Simulation summary

trigonal TlSnSbBr₆ (space group #149), on the lattice of TlGeSbBr6 by DFT (LDA) => calculated electronic band gap 1.71 eV
cubic Sr₆TaS₈ (space group #225) by DFT (LDA) => density of states N(E) averaged over approximately E_F ± 0.4 eV 0.400 states/eV per atom
hexagonal MgSiB₄ (space group #191) by DFT-PBEsol => average volume per atom 8.9 Å3/atom
L12 FePd₃, at 5 GPa by DFT (LDA) => density of states N(E) averaged over approximately E_F ± 0.2 eV 1.133 states/eV per atom, spin polarization P close to the Fermi level -55.36 %, largest atomic spin magnetic moment 3.098 Bohr magnetons [observed: FePd3 (Cu3Au type, Pm-3m) at ambient pressure: ordered moment 2.72 μB (for Fe, ordered state)]
Be8CoIrAl2 (space group P-4m2), at 3 GPa by DFT-PBEsol => hole conductivity effective mass (directional harmonic mean) 0.322 m0, median optical transition energy 2.873 eV
monoclinic TiNbO₄ (space group #12) by PBEsol+DMFT => largest long-lived d-shell local moment in the paramagnetic state 0.231 Bohr magnetons, largest instantaneous d-electron local moment 1.396 Bohr magnetons, m*/m_band 1.350
Pt6InSb (space group P4/mmm) by DFT-r2SCAN => density ρ 17.86 g/cm^3, average nearest-neighbor distance 2.848 Å, a-axis lattice constant 4.027 Å, cell parameter along the c axis 8.069 Å, ⟨d⟩ from the Pt site to its 12 NNs 2.849 Å
monoclinic Mg₃Al₂P₄ (space group #15) by DD-PBE0 => strong-absorption onset (α = 10 μm⁻¹) 3.356 eV, reflectance at 589 nm 26.42 %, refractive index at a wavelength of 589 nm 3.115, k (589 nm) 0.000, refractive index at a wavelength of 193 nm 1.798, k (193 nm) 2.862
PbBi2S4 (space group Cmcm) by TPSS (remark: doubtful: it includes the strain energy of another functional's geometry) => ΔE_f -0.45 eV/atom
Cu2MnHfS4 (space group I-42m) by LC-ωPBE => largest atomic spin magnetic moment 4.474 Bohr magnetons
CrTa4NbSi6 (space group P2/m) by DFT-r2SCAN => density of states N(E) averaged over approximately E_F ± 0.4 eV 0.512 states/eV per atom, spin polarization P close to the Fermi level 2.19 %, G_VRH 60.43 GPa, Young's modulus E in the Hill approximation 158.8 GPa, largest atomic spin magnetic moment 2.889 Bohr magnetons, ν_H 0.314
monoclinic tristrontium tungstate (space group #12), +2% biaxial strain in the (010) plane, other dimensions held by DFT-HSE06 => calculated electronic band gap 4.37 eV
cubic BaSrPbRuO₆ (space group #216) by OFR2 (remark: not the ground state) => ΔE_f -1.83 eV/atom
monoclinic ordered Ga₀.₅Al₀.₃₇₅In₀.₁₂₅As₀.₇₅Sb₀.₂₅ (space group #8), +1.2% uniaxial strain along [100] by DFT-PBEsol => E(ε) − E(0) 1.007 meV atom⁻¹, σ (uniaxial, tension positive) 1.119 GPa
trigonal SnPd₂Te₃Se₃ (space group #156) by WC => calculated electronic band gap 0.00 eV
rhombohedral Ag₇Zr₆F₃₁ (space group #148) by DD-r²SCANH => calculated electronic band gap 6.77 eV